Computed values

elementary step cyclo[C(CHCH3)CHCHCHCH]* → cyclo[C(CHCH2)CHCHCHCH]* + H* on NiSi(010) with mixed Ni/Si termination (lattice setting b < a < c); rev-vdW-DF2 (remark: not checked against measurements); reaction energy E_rxn, non-interacting separate adsorbates: -0.02 eV
the reaction H2* → 2 H* on Ru/Si-terminated CsCl-type RuSi(110) precovered with 14.4 Si per nm², 0.97 nm² cell; RPBE//rev-vdW-DF2 (remark: not checked against measurements; the surface itself rearranges); reaction energy E_rxn, non-interacting separate adsorbates: -0.41 eV
*CCHCH2CHCCH2CH2CO + *O → *CCHCH2CHCCHCH2CO + *OH on Pt(111); RPBE//rev-vdW-DF2 (remark: not checked against measurements); reaction energy E_rxn, non-interacting separate adsorbates: 0.05 eV
Ir(CH2CHCH2)(CO)3* fragmentation step giving Ir(CO)3* + CH2CHCH2* on an Ir(100) slab; rev-vdW-DF2 (remark: this method puts whole depositions too far uphill); reaction energy E_rxn, non-interacting separate adsorbates: -0.50 eV
the reaction CH3N(CH3)CH2CH2N* → CH3N(CH2)CH2CH2N* + H* on Al-terminated Ni2Al3(10-11); r2SCAN+rVV10//rev-vdW-DF2 (remark: not checked against measurements); reaction energy E_rxn, non-interacting separate adsorbates: -0.67 eV
Si2H6* → 2 SiH3* reaction on silicon-terminated tetragonal MoSi2(112) precovered with 6.5 bromine atoms per nm², in-plane cell area 1.24 nm²; RPBE//rev-vdW-DF2 (remark: not checked against measurements; the surface itself rearranges; the layer rearranges into a higher form than its reference, and a lower one may exist; the layer has a lower arrangement that the search missed); reaction energy E_rxn, non-interacting separate adsorbates: 1.15 eV
the reaction Ru(CH3C(O)CHC(CH2)O)(acac)(CO)2* → Ru(acac)(CO)2* + CH3C(O)CHC(CH2)O* on Al/Ru-terminated RuAl(110), acac: acetylacetonate; rev-vdW-DF2 (remark: this method puts whole depositions too far uphill); reaction energy E_rxn, non-interacting separate adsorbates: -0.60 eV
hydroxylated β-Ga2O3(010), with 5.8 terminal OH and 5.8 bridging OH per nm², reaction O-H* + O-GaCl2* → (O)2GaCl* + HCl (later ligand exchange; following O-H* + GaCl3 → O-GaCl2* + HCl; the grafted Ga is bonded to one O and two OH of the surface), 1.37 nm² cell; r2SCAN+rVV10 (remark: not checked against measurements); reaction energy with products at infinite separation: 1.81 eV; reaction energy to infinitely separated products (best site among those sampled): 1.62 eV; ΔE(ads. products), pre-desorption reaction energy: 1.38 eV; E_des (product): 0.44 eV
Ge(001) 2×1 surface without co-adsorbates, reaction F* + H* → HF(g) (recombinative desorption) at facing atoms of two dimer rows (Ge-F and Ge-H), A = 2.56 nm² per surface cell; RPBE//r2SCAN+rVV10 (remark: not checked against measurements); reaction energy with products at infinite separation: 0.74 eV; ΔE(ads. products), pre-desorption reaction energy: 0.64 eV; E_des (product): 0.10 eV
amorphous SiO2 with a surface OH concentration of 4.1 per nm², reaction O-H* + O-TiI3* → (O)2TiI2* + HI (later ligand exchange; following O-H* + TiI4 → O-TiI3* + HI; the grafted Ti is bonded to one O and one OH of the surface), A = 1.45 nm² per surface cell; ωB97M-V//r2SCAN+rVV10 with a CCSD(T) cluster correction (remark: not checked against measurements; one patch of a glass that a learned potential made); reaction energy with products at infinite separation: 0.39 eV; ΔE(ads. products), pre-desorption reaction energy: 0.13 eV; E_des (product): 0.25 eV
InP(110) surface, no adsorbates or surface termination groups, reaction Si2Cl6 → SiCl3* + SiCl3* (dissociative adsorption; SiCl3 = trichlorosilyl), A = 1.47 nm² per surface cell; rev-vdW-DF2//r2SCAN+rVV10 (remark: not checked against measurements); ΔE_rxn from the separated reactants to the product: -1.52 eV
a-SiOₓ (x = 1.75, Si40O70 model), reaction Si-O + HCl → Si-Cl + H-O of one molecule with one Si-O bond, at one 1.64 Å bond picked for a low product, with the attacked Si bonded to 3 O and 1 Si, and the leaving O to 2 Si at an angle of 139° to the bond; rev-vdW-DF2 on r2SCAN+rVV10 geometries (remark: the same calculation in r2SCAN+rVV10 missed its lab check on reaction energies; the glass is a bond-switching model); reaction energy ΔE referenced to the isolated molecule and the bare glass, negative if favorable: -0.16 eV
amorphous MgSiO3, reaction Mg-O + NH3 → Mg-NH2 + H-O of one molecule with one Mg-O bond, at one 1.97 Å bond picked for a low transition state, with the attacked Mg bonded to 4 O, and the leaving O to 1 Si and 2 Mg at angles of 91° and 141° to the bond; PBE0-D3(BJ) on r2SCAN+rVV10 geometries (remark: the same calculation in r2SCAN+rVV10 missed its lab check on reaction energies; a learned potential made the glass; other bonds change too; the search is unsure in glasses with a metal; the attacked bond doesn't fully break); reaction energy ΔE referenced to the isolated molecule and the bare glass, negative if favorable: -0.35 eV
amorphous phase of Zn2SiO4, reaction Si-O + NH3 → Si-NH2 + H-O of one molecule with one Si-O bond, for cleavage of one 1.65 Å bond chosen for its low final-state energy, with attack on Si bound to 4 O and the leaving O bridging 1 Si and 2 Zn at 119° and 123° to the cleaved bond; rev-vdW-DF2 on r2SCAN+rVV10 geometries (remark: the same calculation in r2SCAN+rVV10 missed its lab check on reaction energies; a learned potential made the glass; other bonds change too; the search is unsure in glasses with a metal); reaction energy ΔE referenced to the isolated molecule and the bare glass, negative if favorable: -0.40 eV
the reaction Si2H6* → 2 SiH3* on Si-terminated C54-TiSi2(111) precovered with 1.7 C6H6 per nm², 1.82 nm² cell; optB88-vdW//rev-vdW-DF2 (remark: not checked against measurements; an adsorbed state may be short-lived; it may split as it lands); reaction energy E_rxn, non-interacting separate adsorbates: -0.29 eV
AlHI* → AlI* + H* on θ-CuAl2(101) (Al/Cu-terminated); optB88-vdW//rev-vdW-DF2 (remark: this method puts whole depositions too far uphill); reaction energy E_rxn, non-interacting separate adsorbates: -0.12 eV